First-principles data

With r2SCAN+U, we obtain for ZnNiCoO(PO4)2 (Pnma, no. 62) an effective density of valence states at 300 K of 1.9e+20 per cm³, a distance to the next valence band of its spin of 0.00 eV and a distance to the valence top of the other spin of 0.23 eV.

Calculations on MgMnV4O12 (C2) with r2SCAN+U yield an effective density of valence states at 300 K of 6.6e+20 per cm³, a distance to the next valence band of its spin of 0.07 eV and a distance to the valence top of the other spin of 1.39 eV.

Calculations on Bi12O16F5 (P-1) with r2SCAN meta-GGA yield an effective density of valence states at 300 K of 4.4e+20 per cm³, a distance to the next valence band of its spin of 0.00 eV and a distance to the valence top of the other spin of 0.31 eV.

With r2SCAN meta-GGA, we obtain for YbMoO4Cl (P-1, no. 2) an effective density of valence states at 300 K of 5.2e+20 per cm³, a distance to the next valence band of its spin of 0.03 eV and a distance to the valence top of the other spin of 0.00 eV.

With r2SCAN+U, we obtain for BaFe4InO7 (P21, no. 4) an effective density of valence states at 300 K of 1.6e+21 per cm³, a distance to the next valence band of its spin of 0.00 eV and a distance to the valence top of the other spin of 0.02 eV.

With r2SCAN+U, we obtain for paramontroseite vanadium(IV) oxide (Pnma, no. 62) an effective density of valence states at 300 K of 5.3e+20 per cm³, a distance to the next valence band of its spin of 0.00 eV and a distance to the valence top of the other spin of 1.33 eV.

With r2SCAN+U, we obtain for Tl3MoF7 (Cm, no. 8) an effective density of valence states at 300 K of 6.5e+19 per cm³, a distance to the next valence band of its spin of 0.12 eV and a distance to the valence top of the other spin of 1.23 eV.

With r2SCAN+U, we obtain for Cs3MoF8 (I-42m, no. 121) an effective density of valence states at 300 K of 1.5e+21 per cm³, a distance to the next valence band of its spin of 1.49 eV and a distance to the valence top of the other spin of 1.57 eV.

Calculations on langasite Ba3Fe3NbSi2O14 with r2SCAN+U yield an effective density of valence states at 300 K of 1.2e+20 per cm³, a distance to the next valence band of its spin of 0.07 eV and a distance to the valence top of the other spin of 0.24 eV.

Calculations on KTlNbCl6 (P-31c) with r2SCAN+rVV10 yield an effective density of valence states at 300 K of 3e+20 per cm³, a distance to the next valence band of its spin of 0.00 eV and a distance to the valence top of the other spin of 2.22 eV.

With r2SCAN+U, we obtain for Li3Cr2(CO3)2(PO4)2 (P1, no. 1) an effective density of valence states at 300 K of 4.8e+20 per cm³, a distance to the next valence band of its spin of 0.13 eV and a distance to the valence top of the other spin of 0.98 eV.

With r2SCAN+U, we obtain for Mn2VO4 (Cm, no. 8) an effective density of valence states at 300 K of 1.3e+20 per cm³, a distance to the next valence band of its spin of 0.04 eV and a distance to the valence top of the other spin of 0.36 eV.